Calculated properties

With HSE06 hybrid DFT, we obtain for CaWF6 (space group R-3) a calculated bandgap energy of 2.06 eV.
Calculations on MnPd2Ag (space group P4/mmm) with r2SCAN meta-GGA (remark: metallic, and in good metals electrons carry most of the heat) yield a ratio of bulk to shear moduli (K/G) of 2.70, a vl of 4.56 km/s, a shear-wave speed cs of 2.27 km/s, a mean sound velocity vm of 2.55 km/s, a Debye temp. of 304 K and a κph,min of 0.82 W/m·K.
Calculations on zavaritskite (BiOF) (space group P4/nmm) with r2SCAN meta-GGA yield a n(F 2p) per atom summed over filled states of 5.7 and a DOS-weighted average of E − E_VBM over occupied F 2p states of -2.50 eV.
With r2SCAN meta-GGA, we obtain for Ge5Si11 (space group Cm) a ratio of bulk to shear moduli (K/G) of 1.36, a vl of 7.26 km/s, a shear-wave speed cs of 4.42 km/s, a mean sound velocity vm of 4.88 km/s, a Debye temp. of 528 K and a κph,min of 1.2 W/m·K.
Calculations on BaAg2ZnSn (space group Imm2) with r2SCAN meta-GGA yield a C11 of 87.8 GPa, a C12 of 22.8 GPa, a C13 of 46.3 GPa, a C22 of 88.9 GPa, a C23 of 46.1 GPa and a C33 of 76.5 GPa.
With r2SCAN meta-GGA, we obtain for La3CoGe2 (space group Pnma) a net magnetization of 0.01 μB per atom.
Calculations on K2CaP2O6 (space group C2/m) with r2SCAN meta-GGA yield an energy above hull (E_hull) of 0.0 meV per atom, a cohesive energy of the solid of 5.17 eV/atom and a density of 2.82 g/cc.
Calculations on Rb6AuBr2Cl3 (space group C2/m) with HSE06 hybrid DFT yield a calculated Eg (direct) of 4.07 eV, a calculated Eg^SOC of 3.99 eV and a calculated lowest direct bandgap including spin-orbit interaction of 3.99 eV.
With r2SCAN meta-GGA, we obtain for Na3Ti2VSe6 (space group C2/m) a net magnetization of 0.33 μB per atom.
Calculations on Th2Ge (space group I4/mcm) with r2SCAN meta-GGA (remark: metallic, and in good metals electrons carry most of the heat) yield a ratio of bulk to shear moduli (K/G) of 1.91, a vl of 3.64 km/s, a shear-wave speed cs of 2.02 km/s, a mean sound velocity vm of 2.25 km/s, a Debye temp. of 221 K and a κph,min of 0.46 W/m·K.
With r2SCAN+rVV10, we obtain for PuTeBr (space group Cmcm) a m*h,∥c of 0.28 mₑ and an effective mass of holes in the a direction of 2.2 mₑ.
With r2SCAN meta-GGA, we obtain for Ti2NbZnC (space group P4/mmm) a bulk modulus B0 of 171 GPa.
Calculations on Ni12AgSb3 (space group P4/mmm) with r2SCAN meta-GGA yield a ρλ product along the least favorable axis of 50.7 ×10⁻¹⁶ Ω m² and a degree of transport spin polarisation of 36 %.
With r2SCAN meta-GGA, we obtain for Ca3LaZn4 (space group P4/mmm) a μ0M of 0.015 T and a degree of spin polarisation at the Fermi energy of 7 %.
Calculations on AgMnBr3 (space group C2/m) with HSE06 hybrid DFT yield a calculated bandgap energy of 3.47 eV.
Calculations on Ag4ICl8 (space group C2/m) with r2SCAN+rVV10 yield a net magnetization of 0.00 μB per atom.
Calculations on Sc11Fe4Ga9 (space group Cmmm) with r2SCAN meta-GGA yield a g(EF) of 0.39 per eV per atom.
With r2SCAN+rVV10, we obtain for Ra2ZrSe4 (space group I4/mmm) a volume per atom of 32.4 Å^3/atom.
Calculations on K3TlNp2Te6 (space group C2/m) with r2SCAN+rVV10 yield a Fermi-level DOS projected onto Tl 6s orbitals (per eV per Tl atom) of 0.51, a Fermi-level DOS projected onto Tl 6p orbitals (per eV per Tl atom) of 0.012, a Fermi-level DOS projected onto Np 6d orbitals (per eV per Np atom) of 0.13, a Fermi-level DOS projected onto Np 5f orbitals (per eV per Np atom) of 0.34, a Fermi-level DOS projected onto Te 5s orbitals (per eV per Te atom) of 0.005 and a Fermi-level DOS projected onto Te 5p orbitals (per eV per Te atom) of 0.28.
With HSE06 hybrid DFT, we obtain for C10H12Cl2CuN4O2 (space group P-1) a calculated Eg (direct) of 2.52 eV.
Calculations on Ti15TaO32 (space group P-4m2) with HSE06 hybrid DFT yield a calculated bandgap energy of 0.00 eV.
With r2SCAN meta-GGA, we obtain for La4Ga2Sn5 (space group P2/m) a n(Ga 4p) per atom summed over filled states of 2.2, an occupied Ga 4p band center relative to the Fermi level of -2.59 eV, a n(Sn 5s) per atom summed over filled states of 1.4, an occupied Sn 5s band center relative to the Fermi level of -7.29 eV, a n(Sn 5p) per atom summed over filled states of 2.6 and an occupied Sn 5p band center relative to the Fermi level of -2.36 eV.
Calculations on Hf3TiFe4 (space group P4/mmm) with r2SCAN meta-GGA yield a net magnetization of 0.00 μB per atom.
With r2SCAN meta-GGA, we obtain for ZrNiGe2 (space group P4/nmm) an average QTAIM atomic volume of Zr of 14.1 Å³, an average QTAIM atomic volume of Ni of 12.5 Å³ and an average QTAIM atomic volume of Ge of 19.0 Å³.
Calculations on Ba2ScPd4Sn3 (space group P-4m2) with r2SCAN meta-GGA yield a real dielectric function ε1(633 nm) of -2.4 and an imaginary part of the dielectric function at 633 nm of 11.
Calculations on Hf2RhIr (space group Pmmn) with r2SCAN meta-GGA yield a perceptual lightness L* of 73, a CIELAB red-green coordinate a* of 3, a yellowness (b*) of 5 and a chroma (C*ab) of 6.
Calculations on CaBeAsH (space group R-3m) with r2SCAN meta-GGA yield a n(As 4s) per atom summed over filled states of 1.4, a DOS-weighted average of E − E_VBM over occupied As 4s states of -10.50 eV, a n(As 4p) per atom summed over filled states of 4.2, a DOS-weighted average of E − E_VBM over occupied As 4p states of -2.16 eV, a n(H 1s) per atom summed over filled states of 1.3 and a DOS-weighted average of E − E_VBM over occupied H 1s states of -4.91 eV.
Calculations on Li2CeUS4 (space group P2/m) with r2SCAN meta-GGA yield a shortest Li–S bond length of 2.77 angstrom, a shortest U–S bond length of 2.80 angstrom and a shortest Ce–S bond length of 2.85 angstrom.
Calculations on Zr3Pd12Ag (space group P4/mmm) with r2SCAN meta-GGA yield a C11 of 245 GPa, a C12 of 137 GPa, a C13 of 140 GPa, a C33 of 238 GPa, a C44 of 91.2 GPa and a C66 of 97.7 GPa.
With r2SCAN + spin-orbit coupling, we obtain for C10H6F3LiN6 (space group P-1) a spin splitting ΔEVB of 0.00 meV, a valence-band spin-splitting constant of 0.00 eV Å, a conduction-band spin splitting of 0.00 meV and a k-linear conduction-band spin-splitting coefficient of 0.00 eV Å.
Calculations on Ba3Ag4Ga2 (space group C2/m) with r2SCAN meta-GGA yield a mean Bader charge on barium atoms of 1.25 e, a mean Bader charge on silver atoms of -0.69 e and a mean Bader charge on gallium atoms of -0.50 e.
With r2SCAN meta-GGA, we obtain for Ca5Au10Cd2 (space group Cmce) an average QTAIM atomic volume of Ca of 13.1 Å³, an average QTAIM atomic volume of Au of 25.9 Å³ and an average QTAIM atomic volume of Cd of 19.0 Å³.